Ru_Ni at the Σ3 (112)[1-10] STGB in CsCl-type NiAl, solute on the roomiest Ni site, 0.80 nm² of boundary per solute atom | r²SCAN (remark: not checked against measurements) | impurity segregation energy with respect to a substitutional lattice site in bulk NiAl (negative if bound) -0.11 eV